Computed values

formula, space group, system, functional, avg. NN distance rNN [Å], separation of the film's two opposite outermost atomic planes [Å], minimum atomic pair distance r_min [Å]
VTiO4, Cmmm, "(100) surface, 9.8 Å film", DFT-PBE, 1.869, 8.983, 1.783